First-principles data

TaMo3Se6Te2 [P3m1] by HSE06 → largest spin moment on one atom 0.482 μB
CaWO4 [I41/amd], N substituting for O, 1 in 24 by r2SCAN0 (remark: doubtful: differences from other cells or methods may come from unequal k-meshes, smearings or other settings) → largest spin moment on one atom 0.651 μB
MnRhCl6 [C2], sheet, 1 layer by LDA → largest spin moment on one atom 3.547 μB
TiMnO4 [P2/c], (001) surface, 9.7 Å film by r2SCAN (remark: not the ground state) → largest spin moment on one atom 2.578 μB